First-principles data

* Cu2Sn (P4/nmm, No. 129), In at the Sn position, 1 in every 8 substituted: r2SCAN+SOC density of electronic states g(E) within roughly 0.4 eV on either side of the Fermi level 0.306 states/eV per atom